V3Zn2N (vanadium zinc nitride) (P4_132), neutral interstitial O, 24-site supercell, all Δμ = 0 relative to the elemental phases | hybrid DFT (HSE06) (remark: doubtful: it includes the strain energy of another functional's geometry) | formation enthalpy: 0.03 eV
SrCuO2, (100) film, about 9 Å thick, with Co for the outermost Cu | optB88-vdW (remark: doubtful) | near-E_F spin polarization: -53.00 %
intermetallic Au8Ag3Al2(010) (Cmmm), slab thickness = 14.9 Å | DFT (r2SCAN) | average nearest-neighbor distance: 2.622 Å | film thickness t from the outermost nuclear positions: 14.44 Å | min. internuclear distance: 2.499 Å
CsTlO2 (cesium thallium oxide) (R-3m), neutral Tl vacancy, 28-site supercell | mBEEF | total magnetic moment per cell: 3 μ_B | largest single-site spin moment (m_max): 0.331 μ_B